Relaxed structures from a DFT study of interstitial O near the interface of orthorhombic Hf0.5Zr0.5O2(100) on amorphous SiO2

They can include metastable forms and reference structures, such as a clean host or a free molecule. Learned potentials proposed many of the starting structures, and made any amorphous part.

A periodic cell (Hf25O175Si37Zr25), relaxed in HSE06:
262
Lattice="11.3069 0 0 0.0483 11.343 0 0 0 25.8547" pbc="T T T"
O 8.766 5.831 0.061
O 2.899 6.021 0.117
O 11.267 10.114 0.089
O 6.684 0.999 0.172
O 4.949 7.622 0.221
O 0.125 6.392 0.331
O 7.26 8.8 0.281
O 9.228 1.738 0.361
O 4.844 4.112 0.435
O 2.482 10.9 0.38
Zr 9.138 4.03 0.947
Zr 2.371 1.78 0.954
Hf 3.562 9.265 1.072
Hf 1.385 5.018 1.242
Zr 11.302 8.399 1.181
Zr 4.658 5.832 1.294
Zr 6.818 10.655 1.291
Hf 10.449 0.488 1.429
Hf 5.882 2.746 1.371
Hf 8.24 7.332 1.409
O 4.199 1.574 1.802
O 10.985 3.854 1.834
O 1.877 8.339 1.848
O 8.771 10.67 1.786
O 6.584 6.163 1.853
O 5.303 10.03 2.413
O 0.893 1.039 2.465
O 2.017 3.312 2.521
O 7.631 3.28 2.473
O 3.06 5.51 2.542
O 9.905 7.867 2.556
O 8.839 5.588 2.66
O 4.168 7.827 2.678
O 11.031 10.135 2.685
O 6.441 0.976 2.76
O 5.243 4.076 2.999
O 0.707 6.207 2.991
O 7.49 8.623 2.991
O 2.991 10.671 3.024
O 9.786 1.634 3.07
Zr 4.558 0.459 3.613
Zr 0.203 2.811 3.606
Zr 7.053 5.081 3.664
Zr 2.428 7.336 3.67
Zr 9.255 9.648 3.718
Hf 7.929 1.785 4.026
Hf 3.429 4.029 4.031
Hf 10.271 6.269 4.041
Hf 5.661 8.553 3.976
Hf 1.226 10.855 3.986
O 3.532 1.969 4.489
O 10.349 4.22 4.54
O 5.832 6.507 4.489
O 1.271 8.782 4.511
O 8.117 11.075 4.531
O 0.503 1.26 5.033
O 5.07 10.316 5.031
O 7.29 3.534 5.076
O 2.782 5.782 5.075
O 9.573 8.057 5.06
O 1.681 3.522 5.252
O 8.475 5.79 5.263
O 3.946 8.057 5.276
O 10.723 10.348 5.273
O 6.212 1.266 5.361
O 9.18 2.007 5.742
O 4.685 4.236 5.723
O 0.204 6.52 5.723
O 6.971 8.8 5.677
O 2.487 11.079 5.699
Zr 2.304 1.777 6.293
Zr 9.101 4.052 6.32
Zr 4.582 6.317 6.29
Zr 0.072 8.607 6.284
Zr 6.859 10.862 6.292
Hf 10.363 0.614 6.614
Hf 8.119 7.404 6.608
Hf 3.65 9.668 6.619
Hf 5.855 2.855 6.678
Hf 1.357 5.112 6.657
O 6.422 6.229 7.124
O 1.92 8.562 7.133
O 4.127 1.739 7.204
O 10.941 3.984 7.184
O 8.676 10.833 7.183
O 0.822 1.12 7.601
O 9.892 7.945 7.644
O 7.621 3.423 7.731
O 3.133 5.657 7.672
O 5.404 10.229 7.659
O 11.03 10.207 7.831
O 8.767 5.679 7.864
O 4.269 7.974 7.872
O 6.513 1.155 8.002
O 1.98 3.387 7.952
O 0.758 6.267 8.341
O 7.52 8.57 8.325
O 9.769 1.763 8.414
O 5.241 3.963 8.424
O 3.066 10.82 8.367
Zr 6.938 5.212 8.928
Zr 2.499 7.425 8.879
Zr 9.219 9.733 8.893
Zr 4.739 0.631 8.973
Zr 0.173 2.88 8.96
Hf 10.213 6.412 9.188
Hf 1.218 10.823 9.152
Hf 5.703 8.705 9.294
Hf 7.932 1.923 9.364
Hf 3.424 4.026 9.358
O 5.711 6.614 9.688
O 1.222 8.771 9.653
O 10.322 4.357 9.836
O 3.538 1.967 10.002
O 8.309 11.281 9.975
O 0.629 1.215 10.115
O 2.739 5.823 10.249
O 9.609 8.155 10.231
O 5.164 10.466 10.258
O 7.307 3.707 10.421
O 8.42 5.974 10.411
O 10.719 10.377 10.364
O 3.896 8.198 10.543
O 1.61 3.541 10.636
O 6.201 1.453 10.651
O 7.033 8.971 10.938
O 11.325 6.561 11.012
O 9.171 2.221 11.142
O 4.669 4.31 11.051
O 2.276 10.857 11.117
Zr 4.461 6.408 11.445
Zr 0.135 8.669 11.445
Zr 2.174 1.556 11.524
Zr 9.044 4.285 11.504
Hf 9.996 0.421 11.666
Zr 6.741 10.971 11.698
Hf 8.24 7.571 11.835
Hf 1.236 5.27 11.858
Hf 5.907 3.054 12.126
O 6.388 6.402 12.152
O 1.824 8.257 12.285
Hf 3.361 9.511 12.306
O 10.865 4.005 12.524
O 0.271 1.501 12.62
O 8.461 11.142 12.592
O 3.006 5.837 12.829
O 9.896 8.205 12.881
O 10.976 10.345 12.934
O 3.467 1.018 12.972
O 8.781 5.825 12.992
O 5.162 10.416 13.091
O 6.079 1.284 13.158
O 7.454 3.835 13.234
O 4.621 7.765 13.169
O 1.892 3.299 13.276
Si 0.282 2.888 13.426
O 7.292 8.315 13.521
O 4.53 3.442 13.578
Si 6.11 7.267 13.563
Si 4.781 0.525 13.797
O 0.804 5.873 13.771
Si 10.345 9.302 14.015
Si 7.812 5.184 14.148
O 2.714 9.882 14.164
Si 2.278 6.151 14.321
Si 3.164 3.535 14.389
O 6.486 6.053 14.608
O 0.315 8.75 14.815
O 11.046 2.714 14.886
O 9.219 9.631 15.125
O 2.897 4.917 15.171
O 2.534 7.47 15.191
Si 1.882 8.96 15.177
O 4.735 0.684 15.422
O 2.856 2.381 15.483
O 8.686 5.021 15.489
O 0.366 0.347 16.001
Si 11.064 1.817 16.229
Si 4.088 1.851 16.381
O 9.529 7.387 16.449
O 5.06 3.156 16.53
O 9.51 1.629 16.625
Si 9.245 8.978 16.623
Si 9.399 5.804 16.728
O 1.802 9.595 16.684
O 10.789 5.048 17.06
Si 0.572 10.537 17.154
O 0.537 2.688 17.344
O 7.475 3.086 17.369
O 7.831 9.19 17.426
O 10.482 9.716 17.382
Si 6.011 3.611 17.756
O 3.646 1.445 17.891
Si 8.696 2.201 17.894
Si 11.069 3.866 18.147
O 6.069 5.198 18.104
O 8.607 5.603 18.103
O 0.833 0.027 18.509
O 8.104 0.961 18.723
O 9.725 3.142 18.727
Si 7.138 8.955 18.896
Si 7.3 5.839 18.983
O 5.494 2.825 19.066
O 5.539 9.165 19.173
O 7.301 7.408 19.281
Si 4.199 1.911 19.365
O 0.625 4.42 19.363
O 1.392 6.964 19.623
O 7.89 9.954 19.918
Si 8.488 0.083 20.018
O 0.57 9.39 20.021
Si 0.347 10.972 19.985
O 10.113 11.308 20.136
O 4.66 0.6 20.159
O 3.156 8.857 20.269
O 3.237 2.709 20.413
O 7.384 5.067 20.387
Si 1.153 5.544 20.367
Si 1.651 8.312 20.485
Si 4.739 8.888 20.575
O 2.581 5.133 20.967
O 1.041 0.413 21.164
O 7.981 0.877 21.302
O 5.025 4.356 21.315
O 5.195 7.525 21.331
Si 3.496 3.934 21.484
O 0.142 5.776 21.61
Si 4.675 0.226 21.737
Si 6.556 4.628 21.698
O 5.085 10.006 21.697
O 1.308 8.055 22.041
O 7.236 3.284 22.25
O 3.269 0.464 22.436
Si 7.241 1.693 22.445
Si 1.688 0.641 22.611
O 5.736 1.124 22.551
O 6.515 5.822 22.797
Si 0.514 6.839 22.786
Si 5.48 7.067 22.86
O 3.237 3.702 23.073
O 1.32 2.097 23.217
O 4.112 6.713 23.627
O 10.545 7.3 23.65
O 1.248 10.867 23.693
O 8.058 1.406 23.81
O 1.617 6.294 23.821
O 6.19 8.238 23.75
Si 2.39 2.882 24.19
O 10.295 5.025 24.219
Si 2.844 6.964 24.625
O 3.238 1.774 24.996
O 10.096 3.921 25.064
Si 10.125 6.494 25.054
O 2.659 8.474 25.172
Si 7.889 1.859 25.321
Si 5.892 8.654 25.262
Si 1.156 10.997 25.282
O 1.78 3.592 25.585
O 7.348 3.326 25.731
O 5.211 10.067 25.66
O 0.557 1.108 25.802
O 9.674 7.968 25.847

A periodic cell (Hf25O175Si37Zr25, charge -1, net moment 1 μB), relaxed in HSE06:
262
Lattice="11.3069 0 0 0.0483 11.343 0 0 0 25.8547" pbc="T T T"
O 3.074 5.888 0.017
O 8.737 5.857 0.045
O 6.644 1.042 0.172
O 5.112 7.576 0.159
O 9.847 7.883 0.184
O 7.403 8.845 0.187
O 0.11 10.031 0.236
O 5.252 4.195 0.338
O 0.556 6.731 0.344
O 2.636 10.844 0.314
Zr 2.453 1.685 0.948
Hf 1.364 4.936 0.932
Hf 3.711 9.183 0.914
Zr 9.247 4.207 1.181
Hf 6.031 2.737 1.341
Zr 4.706 5.797 1.334
Zr 6.862 10.66 1.3
Hf 10.469 0.39 1.365
Hf 8.221 7.403 1.418
Zr 0.089 8.374 1.515
O 10.379 2.5 1.566
O 4.293 1.719 1.808
O 6.579 6.247 1.931
O 2.057 8.645 1.91
O 8.767 10.647 1.923
O 1.967 3.293 2.32
O 5.254 10.122 2.34
O 11.134 4.732 2.423
O 0.926 1.005 2.482
O 2.924 5.585 2.496
O 7.646 3.343 2.556
O 4.286 7.813 2.611
O 8.756 5.624 2.678
O 9.737 7.893 2.674
O 6.506 1.004 2.758
O 11.025 10.136 2.807
O 7.398 8.75 2.927
O 5.184 4.213 2.951
O 0.656 6.981 3.095
O 9.739 1.488 3.222
O 3.015 10.929 3.153
Zr 0.161 2.822 3.439
Zr 4.576 0.582 3.636
Zr 6.996 5.163 3.722
Zr 2.506 7.502 3.653
Zr 9.218 9.687 3.788
Hf 10.352 6.129 3.946
Hf 3.355 4.138 3.988
Hf 5.656 8.646 3.962
Hf 1.233 10.959 4.044
Hf 7.841 1.844 4.122
O 3.515 2.106 4.486
O 5.832 6.601 4.535
O 10.212 4.09 4.59
O 8.077 11.139 4.605
O 1.43 8.961 4.672
O 0.467 1.378 5.037
O 5.072 10.387 5.019
O 7.209 3.605 5.134
O 2.772 5.896 5.061
O 9.576 8.126 5.14
O 1.636 3.647 5.183
O 8.48 5.838 5.252
O 3.964 8.142 5.271
O 10.705 10.417 5.316
O 6.142 1.333 5.362
O 4.636 4.319 5.698
O 0.147 6.503 5.715
O 6.984 8.86 5.667
O 9.071 2.018 5.827
O 2.481 11.225 5.783
Zr 2.261 1.902 6.268
Zr 9.078 4.096 6.337
Zr 4.562 6.389 6.291
Zr 0.051 8.647 6.255
Zr 6.833 10.908 6.307
Hf 10.337 0.668 6.627
Hf 8.141 7.449 6.588
Hf 3.589 9.732 6.602
Hf 5.794 2.937 6.688
Hf 1.341 5.174 6.65
O 6.407 6.273 7.129
O 4.085 1.815 7.219
O 10.928 4.024 7.199
O 1.898 8.598 7.185
O 8.649 10.879 7.226
O 0.794 1.189 7.602
O 5.352 10.272 7.64
O 3.113 5.712 7.681
O 9.886 7.988 7.686
O 7.575 3.471 7.762
O 11.013 10.249 7.835
O 1.966 3.442 7.93
O 8.752 5.726 7.864
O 4.248 8.021 7.874
O 6.48 1.195 7.994
O 7.496 8.619 8.328
O 9.745 1.808 8.448
O 5.203 4.033 8.422
O 0.738 6.306 8.353
O 3.043 10.849 8.4
Zr 0.155 2.921 8.948
Zr 6.919 5.269 8.916
Zr 2.477 7.473 8.881
Zr 9.205 9.768 8.889
Zr 4.7 0.672 8.953
Hf 1.19 10.854 9.144
Hf 10.193 6.458 9.19
Hf 5.68 8.744 9.277
Hf 7.895 1.966 9.354
Hf 3.391 4.081 9.35
O 5.677 6.659 9.7
O 1.19 8.805 9.677
O 10.289 4.393 9.839
O 3.515 2.013 10.007
O 8.286 11.319 10.003
O 0.624 1.247 10.102
O 5.164 10.508 10.231
O 2.712 5.864 10.262
O 9.579 8.194 10.254
O 7.271 3.748 10.42
O 8.386 6.015 10.405
O 10.692 10.417 10.366
O 6.17 1.495 10.638
O 1.572 3.584 10.615
O 3.869 8.246 10.568
O 4.637 4.349 11.05
O 11.296 6.595 11.019
O 6.997 8.996 10.952
O 2.242 10.876 11.131
O 9.124 2.253 11.155
Zr 4.437 6.447 11.45
Zr 0.102 8.707 11.445
Zr 2.146 1.583 11.502
Zr 9.016 4.316 11.487
Hf 9.935 0.447 11.66
Zr 6.718 11 11.674
Hf 1.206 5.302 11.848
Hf 8.209 7.599 11.835
Hf 5.879 3.081 12.093
O 6.362 6.415 12.164
O 1.783 8.278 12.313
Hf 3.311 9.535 12.317
O 10.833 4.032 12.519
O 0.236 1.52 12.592
O 8.424 11.158 12.612
O 2.974 5.858 12.832
O 9.87 8.219 12.886
O 10.938 10.372 12.938
O 3.428 1.025 12.96
O 8.755 5.844 12.981
O 6.043 1.303 13.136
O 5.13 10.424 13.064
O 1.865 3.321 13.236
O 7.423 3.845 13.219
O 4.596 7.769 13.199
Si 0.256 2.904 13.394
O 7.268 8.322 13.539
O 4.503 3.457 13.561
Si 6.088 7.274 13.576
Si 4.75 0.533 13.761
O 0.77 5.882 13.775
Si 10.313 9.321 14.009
Si 7.79 5.186 14.125
O 2.688 9.889 14.201
Si 2.244 6.16 14.32
Si 3.13 3.549 14.353
O 6.48 6.058 14.621
O 0.276 8.773 14.827
O 11.056 2.701 14.864
O 9.176 9.631 15.114
O 2.862 4.917 15.162
O 2.49 7.469 15.211
Si 1.845 8.962 15.195
O 4.692 0.666 15.389
O 2.801 2.377 15.425
O 8.694 4.98 15.444
O 0.332 0.297 16.004
Si 11.046 1.778 16.183
Si 4.019 1.828 16.32
O 9.493 7.356 16.421
O 9.482 1.607 16.539
O 5.002 3.118 16.501
Si 9.178 8.944 16.59
Si 9.389 5.767 16.682
O 1.742 9.562 16.722
O 10.778 5.018 17.056
Si 0.496 10.494 17.169
O 0.507 2.635 17.316
O 7.432 3.004 17.314
O 7.731 9.139 17.345
O 10.399 9.676 17.385
Si 5.972 3.513 17.724
O 3.54 1.414 17.813
Si 8.669 2.133 17.822
O 8.564 5.537 18.029
Si 11.032 3.805 18.115
O 6.018 5.093 18.094
O 0.753 11.321 18.543
O 8.125 0.856 18.623
O 9.679 3.08 18.673
Si 7.005 8.881 18.796
Si 7.265 5.774 18.909
O 5.481 2.66 19.008
O 5.394 9.025 19.086
O 7.232 7.344 19.167
Si 4.137 1.803 19.283
O 0.587 4.3 19.357
O 1.249 6.847 19.703
O 7.716 9.892 19.829
Si 8.436 11.324 19.949
O 4.487 0.423 20.012
Si 0.245 10.878 20.015
O 0.576 9.318 20.051
O 9.989 11.098 20.172
O 7.423 5.039 20.321
O 3.248 2.629 20.366
Si 1.113 5.389 20.392
O 3.086 8.631 20.435
Si 4.695 8.755 20.548
Si 1.54 8.174 20.587
O 2.581 5.038 20.923
O 0.873 0.354 21.209
O 7.834 0.813 21.181
O 5.036 4.36 21.182
O 5.294 7.437 21.27
Si 3.539 3.859 21.414
Si 4.574 0.109 21.602
Si 6.564 4.593 21.605
O 5.096 9.92 21.604
O 0.15 5.49 21.692
O 7.208 3.228 22.116
O 1.037 7.9 22.105
O 3.176 0.226 22.334
O 5.555 1.154 22.328
Si 7.088 1.646 22.311
Si 1.628 0.499 22.616
O 6.581 5.739 22.743
Si 5.573 7.003 22.808
Si 0.479 6.568 22.866
O 3.343 3.576 22.996
O 1.406 1.985 23.206
O 4.187 6.638 23.52
O 7.81 1.348 23.689
O 6.294 8.178 23.673
O 1.223 10.741 23.719
O 1.715 6.141 23.793
O 10.488 6.676 23.805
Si 2.541 2.731 24.13
Si 2.957 6.857 24.56
O 3.405 1.685 24.972
O 2.818 8.371 25.077
Si 8.004 1.584 25.244
Si 6.034 8.626 25.188
Si 1.235 10.895 25.32
Si 10.333 6.377 25.408
O 1.907 3.474 25.475
O 5.337 10.036 25.555
O 9.245 0.728 25.678
O 10.795 4.72 25.71
O 0.69 1.035 25.778
O 7.949 3.096 25.836

A periodic cell (Hf25O175Si37Zr25, charge -2), relaxed in HSE06:
262
Lattice="11.3069 0 0 0.0483 11.343 0 0 0 25.8547" pbc="T T T"
O 3.074 5.88 0.016
O 8.754 5.878 0.028
O 6.652 1.035 0.175
O 5.105 7.564 0.151
O 9.852 7.91 0.195
O 7.399 8.828 0.189
O 5.252 4.189 0.342
O 0.092 10.055 0.25
O 2.634 10.84 0.321
O 0.565 6.755 0.36
Hf 1.35 4.931 0.927
Hf 3.711 9.187 0.919
Zr 2.444 1.696 0.96
Zr 9.284 4.163 1.125
Hf 6.033 2.73 1.348
Zr 4.704 5.789 1.342
Zr 6.86 10.646 1.309
Hf 10.437 0.484 1.4
Hf 8.229 7.388 1.424
O 10.483 2.605 1.454
Zr 0.083 8.406 1.524
O 4.298 1.714 1.812
O 6.577 6.246 1.93
O 2.063 8.648 1.91
O 8.769 10.642 1.897
O 1.976 3.297 2.32
O 5.242 10.117 2.341
O 11.159 4.767 2.444
O 0.934 1.011 2.475
O 7.663 3.319 2.532
O 2.917 5.594 2.496
O 4.29 7.809 2.611
O 8.765 5.605 2.655
O 9.731 7.897 2.69
O 6.517 0.987 2.758
O 11.044 10.141 2.806
O 7.395 8.761 2.924
O 5.181 4.208 2.95
O 0.649 7.016 3.118
O 3.016 10.943 3.169
O 9.724 1.341 3.314
Zr 0.061 2.793 3.367
Zr 4.589 0.586 3.644
Zr 7.011 5.137 3.705
Zr 2.507 7.507 3.651
Zr 9.238 9.727 3.768
Hf 10.352 6.116 3.923
Hf 3.329 4.13 3.977
Hf 5.663 8.636 3.965
Hf 1.23 10.978 4.047
Hf 7.927 1.788 4.094
O 3.519 2.106 4.493
O 5.836 6.582 4.527
O 10.178 4.061 4.574
O 8.007 11.074 4.618
O 1.442 8.975 4.689
O 0.48 1.394 5.045
O 5.056 10.377 5.024
O 7.228 3.591 5.12
O 2.765 5.898 5.059
O 1.655 3.657 5.216
O 8.484 5.847 5.241
O 9.551 8.171 5.158
O 3.962 8.13 5.271
O 10.709 10.429 5.316
O 6.133 1.321 5.368
O 4.639 4.316 5.696
O 0.124 6.497 5.717
O 6.931 8.827 5.702
O 2.477 11.228 5.798
O 9.044 2.009 5.884
Zr 0.041 8.65 6.24
Zr 2.255 1.911 6.261
Zr 9.066 4.091 6.326
Zr 4.567 6.376 6.273
Zr 6.817 10.903 6.312
Hf 10.346 0.675 6.615
Hf 1.335 5.175 6.643
Hf 8.139 7.451 6.579
Hf 3.577 9.723 6.591
Hf 5.802 2.926 6.662
O 6.405 6.265 7.133
O 4.085 1.821 7.228
O 10.92 4.018 7.198
O 1.889 8.586 7.19
O 8.649 10.874 7.228
O 0.792 1.194 7.614
O 5.332 10.271 7.648
O 3.111 5.709 7.68
O 9.884 7.99 7.695
O 7.569 3.472 7.766
O 11.016 10.248 7.83
O 1.96 3.445 7.942
O 8.749 5.725 7.863
O 4.243 8.018 7.881
O 6.479 1.187 8.002
O 7.493 8.623 8.341
O 5.203 4.033 8.423
O 0.733 6.301 8.363
O 3.036 10.846 8.407
O 9.746 1.8 8.474
Zr 4.689 0.673 8.942
Zr 0.149 2.923 8.946
Zr 6.913 5.268 8.906
Zr 2.471 7.47 8.872
Zr 9.205 9.771 8.877
Hf 1.184 10.861 9.138
Hf 10.186 6.462 9.185
Hf 7.891 1.967 9.348
Hf 3.393 4.084 9.336
Hf 5.672 8.748 9.272
O 5.673 6.66 9.706
O 1.193 8.809 9.684
O 10.284 4.395 9.845
O 3.513 2.015 10.012
O 8.281 11.319 10.014
O 0.623 1.249 10.111
O 5.162 10.511 10.234
O 2.713 5.864 10.264
O 9.574 8.197 10.261
O 7.268 3.75 10.425
O 8.382 6.018 10.407
O 10.688 10.42 10.363
O 6.168 1.498 10.643
O 1.567 3.587 10.622
O 3.865 8.248 10.58
O 11.295 6.599 11.02
O 6.985 8.994 10.967
O 4.634 4.348 11.055
O 2.243 10.88 11.138
O 9.115 2.256 11.168
Zr 4.44 6.446 11.447
Zr 0.099 8.71 11.437
Zr 2.145 1.59 11.498
Zr 9.014 4.318 11.483
Hf 9.927 0.451 11.655
Zr 6.716 11.003 11.668
Hf 1.206 5.304 11.84
Hf 8.205 7.601 11.832
Hf 5.88 3.082 12.084
O 6.364 6.408 12.171
O 1.774 8.286 12.327
Hf 3.309 9.534 12.306
O 10.83 4.037 12.523
O 0.229 1.522 12.599
O 8.422 11.157 12.617
O 2.969 5.863 12.831
O 9.869 8.219 12.89
O 10.936 10.377 12.937
O 3.424 1.04 12.968
O 8.756 5.845 12.984
O 6.042 1.305 13.14
O 5.121 10.428 13.064
O 1.865 3.327 13.237
O 7.422 3.842 13.225
O 4.597 7.762 13.208
Si 0.256 2.91 13.392
O 4.507 3.465 13.568
Si 6.089 7.269 13.58
O 7.27 8.315 13.551
Si 4.745 0.538 13.757
O 0.766 5.885 13.776
Si 10.312 9.324 14.004
Si 7.79 5.184 14.123
O 2.692 9.895 14.204
Si 3.131 3.557 14.348
Si 2.239 6.166 14.315
O 6.482 6.053 14.629
O 0.272 8.786 14.836
O 11.072 2.714 14.87
O 9.176 9.631 15.115
O 2.86 4.924 15.161
O 2.482 7.472 15.213
Si 1.845 8.968 15.192
O 4.689 0.669 15.389
O 2.8 2.39 15.428
O 8.697 4.978 15.445
O 0.339 0.304 16.009
Si 11.058 1.787 16.183
Si 4.017 1.832 16.316
O 9.499 7.353 16.43
O 9.491 1.616 16.534
O 5.005 3.118 16.508
Si 9.184 8.942 16.587
Si 9.391 5.763 16.682
O 1.744 9.567 16.724
O 10.779 5.016 17.063
Si 0.498 10.498 17.171
O 0.513 2.638 17.327
O 7.435 2.994 17.323
O 7.737 9.132 17.344
O 10.401 9.679 17.386
Si 5.974 3.502 17.733
O 3.533 1.418 17.808
Si 8.678 2.127 17.822
O 8.565 5.527 18.028
Si 11.033 3.805 18.124
O 6.021 5.08 18.108
O 0.746 11.327 18.546
O 8.146 0.838 18.613
O 9.681 3.074 18.679
Si 7.014 8.872 18.794
Si 7.271 5.763 18.916
O 5.484 2.64 19.011
O 5.404 9.013 19.079
O 7.243 7.335 19.169
Si 4.13 1.795 19.281
O 0.578 4.303 19.372
O 1.261 6.843 19.701
O 7.722 9.883 19.828
Si 8.443 11.316 19.948
O 4.461 0.407 20.002
O 0.59 9.314 20.031
Si 0.25 10.873 20.02
O 9.992 11.082 20.186
O 7.432 5.032 20.329
O 3.249 2.627 20.364
Si 1.113 5.392 20.404
O 3.1 8.628 20.421
Si 4.707 8.746 20.544
Si 1.554 8.174 20.579
O 2.579 5.029 20.93
O 0.875 0.342 21.218
O 7.827 0.817 21.165
O 5.039 4.357 21.171
O 5.302 7.43 21.269
Si 3.543 3.853 21.419
Si 4.565 0.097 21.594
Si 6.564 4.587 21.61
O 5.112 9.916 21.591
O 0.148 5.512 21.698
O 7.205 3.22 22.119
O 1.056 7.914 22.097
O 3.173 0.194 22.334
O 5.542 1.157 22.3
Si 7.079 1.637 22.306
Si 1.629 0.487 22.632
O 6.58 5.733 22.744
Si 5.572 6.999 22.813
Si 0.485 6.593 22.873
O 3.359 3.568 22.996
O 1.425 1.983 23.195
O 4.184 6.631 23.512
O 7.788 1.312 23.679
O 6.292 8.174 23.672
O 1.217 10.739 23.735
O 1.72 6.149 23.789
O 10.499 6.738 23.804
Si 2.554 2.724 24.137
Si 2.961 6.857 24.569
O 3.418 1.679 24.973
O 2.825 8.373 25.07
Si 7.996 1.58 25.234
Si 6.033 8.616 25.194
Si 1.223 10.903 25.343
Si 10.343 6.413 25.411
O 1.918 3.477 25.466
O 5.34 10.029 25.552
O 9.257 0.756 25.663
O 10.817 4.767 25.665
O 0.706 1.051 25.775
O 7.939 3.105 25.787
